[PBE0-D3(BJ)//ωB97X-D3(BJ)] the gas-phase ligand exchange RuOF4 + TiCl4 → RuOClF3 + TiCl3F (remark: not checked against measurements): H(TS) − H(separated reactants) at 298 K on the singlet (S = 0) surface = 15.6 kJ mol⁻¹
[G0W0@ωB97X-D3(BJ)//ωB97X-D3(BJ)] gaseous PdBr, name: palladium monobromide (remark: not checked against measurements): IE of occupied level 7, numbered from the top with degenerate levels merged = 11.8 eV, IE of occupied level 8, numbered from the top with degenerate levels merged = 12.8 eV, IE of occupied level 9, numbered from the top with degenerate levels merged = 22.6 eV
[RPBE//r²SCAN+rVV10] chlorinated monoclinic HfO2(-111), with 9.2 Cl per nm², ligand transfer Cl* + HBr → Br* + HCl, which hands Br to a top Hf atom (originally bonded to 4 O and 3 Cl), 1.31 nm² cell (remark: r2SCAN+rVV10 missed its lab check on barriers; a far lower form of the product probably exists; a lower path may exist; includes the strain of a crowded layer): reverse barrier height referenced to the adsorbed products = 1.48 eV
[r²SCAN+rVV10//rev-vdW-DF2] the reaction Mo(CH2CHCH2)Cp(CO)2* → Mo(cyclo[CCHCHCHCH])(CH2CHCH2)(CO)2* + H* on Mo(321) precovered with 10.8 H per nm², 1.67 nm² cell (remark: the same calculation in rev-vdW-DF2 missed its lab check on clean surfaces' barriers; the barrier may be too high, as the path starts above the reactants' lowest state; the barrier may be too low, as DFT didn't follow the whole path): apparent activation energy relative to the gas-phase reactant = -2.54 eV